C3 Hf3 Mo1 N1 (Amm2, no. 38) / DFT-PBEsol / formation energy per atom: -1.02 eV/atom
As3 Cs1 Hg1 O6 (R3, no. 146) / DFT-r2SCAN / formation energy per atom: -1.24 eV/atom
Fe4Al3Ge (P4/mmm) / DFT-HSE06 / formation energy per atom: 0.16 eV/atom
Hf3 N5 Ta2 (C2/m, no. 12) / PET-OMAD-S (machine-learned potential) / formation energy per atom: -1.61 eV/atom
zinc metastannate (R-3c, no. 167) / DFT (LDA) (remark: doubtful: it includes the strain energy of another functional's geometry) / formation energy per atom: -1.85 eV/atom
PbNi2Cl6 (P-31m) / DFT-r2SCAN / formation energy per atom: -1.12 eV/atom
Hf1 Se1 Ta1 Te3 (Pm, no. 6) / DFT-r2SCAN (remark: doubtful: it includes the strain energy of another functional's geometry) / formation energy per atom: -0.79 eV/atom
Mg1 Pb1 Sn1 Te3 (C2/c, no. 15), C2 order with 71% unlike pairs / DFT-PBEsol (remark: doubtful: a label or description may not fit the structure that was computed) / formation energy per atom: -0.48 eV/atom